Calculated properties

Calculations on tetragonal CaIn₂Sc in P4/mmm with r²SCAN yield a N(E_F) of 0.29 per eV per atom.
With r²SCAN, we obtain for hexagonal Ca₃Ge₂In₃Pt in P6̄2m a N(E_F) of 0.25 per eV per atom.
With r²SCAN, we obtain for tetragonal Ba₂NiPt₃Sn₄ in P4̄m2 a N(E_F) of 0.53 per eV per atom.
With r²SCAN, we obtain for In2Ti3Se6 in P-1 a N(E_F) of 0.21 per eV per atom.
Calculations on cubic BCo₆Nb₂ in Fm3̄m with r²SCAN yield a N(E_F) of 0.47 per eV per atom.
With r²SCAN, we obtain for orthorhombic IrLa₂Si in Amm2 a N(E_F) of 0.85 per eV per atom.
Calculations on hexagonal SiSn₃Zr₅ in P6₃/mcm with r²SCAN yield a N(E_F) of 0.52 per eV per atom.
With r²SCAN, we obtain for tetragonal AlCa₂Mg in P4/mmm a N(E_F) of 0.51 per eV per atom.